## Cu-for-Al substitution at the coincidence-type interphase boundary between (111)-oriented Al3Sc and (0001)-oriented Ru, one solute atom per 0.87 nm², matched at 3:13 surface cells, rotated by 16.1°, Ru strained by 2.7% and 2.7%
DFT (PBEsol) results
remark: not checked against measurements; an idealized interface, with no sites tried inside the Ru
energy change on moving the solute from a substitutional site in bulk Al3Sc to the most stable segregation site: 0.15 eV

## Zn substituting for Al at the Σ5 (310)[001] symmetric tilt grain boundary in L12 Al3Sc, substituting for Al 1.9 Å from the boundary plane, one solute atom per 1.06 nm²
DFT (r2SCAN) results
remark: not checked against measurements
E_seg vs. substitutional solute in bulk Al3Sc (E_seg < 0: segregation favored): -0.21 eV

## P substituted at Sc sites of the Al3Sc(111)/wurtzite AlN(000-1) coincidence interface, N-terminated on the AlN side, substituting for Sc 2.2 Å from the interface plane, one solute atom per 1.16 nm², matched at 4:13 surface cells, rotated by 13.9°, AlN strained by 3.2% and 3.2%
DFT (r2SCAN) results
remark: not checked against measurements; an idealized interface, with no sites tried inside the AlN; the solute relaxes over 1 Å off that site
E_seg vs. substitutional solute in bulk Al3Sc (E_seg < 0: segregation favored): -1.17 eV

## Ru-for-Sc substitution at the CSL interface of Al3Sc(111) and WC-type TaN(0001) (N-terminated), substituting on the most open Sc site, one solute atom per 0.87 nm², matched at 1:4 surface cells, rotated by 0°, TaN strained by -1.6% and -1.6%
DFT (r2SCAN) results
remark: not checked against measurements; an idealized interface, with no sites tried inside the TaN
E_seg vs. substitutional solute in bulk Al3Sc (E_seg < 0: segregation favored): -0.46 eV